Computed values

compound, space group, functional, longitudinal speed of sound in a polycrystal [km/s], transverse speed of sound in a polycrystal [km/s], elastic Debye temperature [K]
Ga2Al3AsSb4, Cm, DFT (PBEsol), 4.551, 2.582, 282.7